First-principles data

Na2NpO4 in Pbca, neutral O vacancy by r2SCAN+U => change of the net moment by a vacancy 0.00 μB
rhombohedral V3MoO6 in R3, rhombohedral, neutral Mo vacancy (Vac_Mo) by r2SCAN+U => change of the net moment by a vacancy 0.00 μB